* rhombohedral KLiSbTl in R3m: PBEsol arithmetic mean of the Voigt and Reuss shear moduli 9.05 GPa, modulus of elasticity (Hill average) 23.22 GPa, second-order elastic constant C11 38.98 GPa, second-order elastic constant C12 14.47 GPa, second-order elastic constant C13 10.93 GPa
* orthorhombic Co6HfNbSi6Ti in Fmm2: PET-OMat-S (machine-learned potential) arithmetic mean of the Voigt and Reuss shear moduli 90.86 GPa, modulus of elasticity (Hill average) 234.5 GPa, ν_VRH 0.291, polycrystalline longitudinal sound velocity 6.564 km s⁻¹, transverse sound velocity v_t of the polycrystalline aggregate 3.566 km s⁻¹, Θ_D (elastic) 503.3 K
* Hf2RuIr in Fm-3m: MACE-MPA-0 (machine-learned potential) arithmetic mean of the Voigt and Reuss shear moduli 44.78 GPa, modulus of elasticity (Hill average) 124.4 GPa, second-order elastic constant C11 220.6 GPa, second-order elastic constant C12 168.6 GPa, second-order elastic constant C44 64.40 GPa, ν_VRH 0.389
* tetragonal CdLi2SiTe4 in I-42m: PET-OMat-S (machine-learned potential) arithmetic mean of the Voigt and Reuss shear moduli 12.96 GPa, modulus of elasticity (Hill average) 33.40 GPa, second-order elastic constant C11 41.39 GPa, second-order elastic constant C12 24.52 GPa, second-order elastic constant C13 18.05 GPa, second-order elastic constant C33 35.52 GPa
* In4Ga2AlP7 in R3m: PET-MAD-S 1.6 (machine-learned potential) arithmetic mean of the Voigt and Reuss shear moduli 36.86 GPa, modulus of elasticity (Hill average) 94.01 GPa, second-order elastic constant C11 124.3 GPa, second-order elastic constant C12 46.01 GPa, second-order elastic constant C13 36.41 GPa, second-order elastic constant C33 141.7 GPa
* NbMo in C2/m: PET-OMAD-S (machine-learned potential) arithmetic mean of the Voigt and Reuss shear moduli 64.54 GPa, modulus of elasticity (Hill average) 174.9 GPa, ν_VRH 0.355, polycrystalline longitudinal sound velocity 5.471 km s⁻¹, transverse sound velocity v_t of the polycrystalline aggregate 2.593 km s⁻¹, Θ_D (elastic) 342.3 K; vs experimental value: Nb0.5Mo0.5 (alloy, bcc, Im-3m): Debye temperature = 380 K (calorimetric)
* tetragonal As3Ba2Pd2Pt2 in I-4m2, on the lattice of Ba2Pt2Pd2P3: r2SCAN arithmetic mean of the Voigt and Reuss shear moduli 44.25 GPa, modulus of elasticity (Hill average) 120.2 GPa, second-order elastic constant C11 190.3 GPa, second-order elastic constant C12 108.3 GPa, second-order elastic constant C13 114.2 GPa, second-order elastic constant C33 221.7 GPa
* cubic Ag3CdIn4La4Mg4 in P-43m: PET-OMat-S (machine-learned potential) arithmetic mean of the Voigt and Reuss shear moduli 16.58 GPa, modulus of elasticity (Hill average) 44.77 GPa, second-order elastic constant C11 68.83 GPa, second-order elastic constant C12 40.36 GPa, second-order elastic constant C44 18.35 GPa, ν_VRH 0.350